## tetragonal Hf₂Pd₉Sn (No. 123), Au substituting for Pd (Au(Pd)) (site 1 of 4), 1 in every 18 substituted
LDA results
density of states within about 0.4 eV of the Fermi level: 0.248 states/eV per atom

## monoclinic HfZrS₂Te₂ (No. 10)
rVV10 results
lowest optical phonon at the zone centre (negative if imaginary): 34.42 cm⁻¹

## (0001)-oriented rhombohedral TiMo₄ surface (No. 166), 9.1 Å thick layer
HSE06 results
density of states within about 0.2 eV of the Fermi level: 0.600 states/eV per atom

## AgTeF6 (Fm-3m), neutral F interstitial, 32-atom cell, from the pure elements
r2SCAN-L results
remark: doubtful: it includes the strain energy of another functional's geometry
formation energy: 0.3 eV